First-principles data

amorphous indium gallium zinc oxide with an atomic ratio of In:Ga:Zn = 2:1:3, O atom (bonded to 2 In and 2 Zn; 3.37 Å from the defect) at an O vacancy (charge 0; the missing O was bonded to 1 Ga and 2 Zn; nearest metals Ga at 1.4 Å, Zn at 1.5 Å, Zn at 2.1 Å, Zn at 3.1 Å and In at 3.5 Å) by r²SCAN (remark: not checked against measurements; a learned potential made the glass; with the core hole its sign may differ) => initial-state ΔBE(O 1s) vs. the O mean in the defect-free film 0.42 eV, initial-state oxygen 1s core-electron binding energy minus that of the same atom without the defect 0.05 eV
H interstitial (H_i) near the interface, o-Hf₀.₅Zr₀.₅O₂(100) on a-Al₂O₃, 0.9 Å into the orthorhombic Hf0.5Zr0.5O2 from interface 2, bonded to 1 O at charge +1, bonded to 1 Al + 1 Hf + 1 Zr at charge -1 by HSE06 (remark: one site in one model; this method missed its lab check; includes rebonding) => total mass-weighted displacement, +1/-1 11.2 amu^½ Å
β-Si₃N₄(0001), bare and reconstructed, one impact of a neutral 25 eV N atom, incidence ⊥ surface, N 1.78 Å off the incident axis at depth 0.8 Å, Si 0.46 Å off it at depth 1.9 Å, slab T = 0 K, depth from the top host atom (+ below, − above) by r²SCAN molecular dynamics (remark: one trajectory, not a mean) => kinetic energy (KE) of the bombarding particle after 22.6 fs 6.80 eV, kinetic energy (KE) of the bombarding particle after 29 fs 7.08 eV, kinetic energy (KE) of the bombarding particle after 42.4 fs 5.26 eV, kinetic energy (KE) of the bombarding particle after 93.9 fs 1.01 eV, kinetic energy (KE) of the bombarding particle after 162.5 fs 0.95 eV, kinetic energy (KE) of the bombarding particle after 219.4 fs 0.15 eV
interstitial H in amorphous In-Ga-Zn oxide (In:Ga:Zn = 1:3:2) by HISS (remark: a learned potential made the glass; not checked against measurements; some of its traps are shallow in r2SCAN, and may ionise in a larger cell) => standard deviation of the (+1/-1) charge transition level over sites 0.19 eV